1. Ru self-diffusion along the Σ7 (21-30)[0001] symmetric tilt grain boundary in hcp Ru: DFT (PBEsol) (remark: the same calculation in r2SCAN missed its lab check; may depend on the cell's width) diffusion barrier of the Ru self-interstitial along [4$\bar{5}$10] 3.04 eV
2. Ru self-diffusion along the coincidence interface of Ru(0001) with two sheets of graphene, matched at 13:16 surface cells, rotated by 13.9°, graphene strained by -1% and -1%: rev-vdW-DF2 (remark: the same calculation in r2SCAN missed its lab check; an idealized interface) diffusion barrier of the Ru self-interstitial along [2$\bar{1}$$\bar{1}$0] 1.26 eV, diffusion barrier of the Ru self-interstitial along [01$\bar{1}$0] 1.26 eV